C trapped at a vacancy of Pd in Pd2Si (space group P-62m) (the lowest of the inequivalent Pd sites, C next to 2 Si and 2 Pd) was studied in r2SCAN+rVV10 on rescaled r2SCAN geometries (remark: not checked against measurements), where its vacancy trapping energy of interstitial carbon neglecting zero-point energy (positive when trapping is favorable) equals 0.24 eV and its trapping energy of interstitial carbon at the vacancy (positive if trapping is favourable, including r2SCAN zero-point energy) equals 0.24 eV.

Within RPBE on rescaled r2SCAN geometries, the V_N–C complex in Ti<sub>2</sub>AlN (space group No. 194) (C coordinated by 6 Ti) (remark: not checked against measurements; the lowest interstitial has a host atom off its site, which may take a high barrier to reach; in the undisturbed crystal it would dissolve less, bind to vacancies more strongly and perhaps move faster) is found to have a vacancy trapping energy of interstitial carbon neglecting zero-point energy (positive when trapping is favorable) of 3.38 eV and a trapping energy of interstitial carbon at the vacancy (positive if trapping is favourable, including r2SCAN zero-point energy) of 3.38 eV.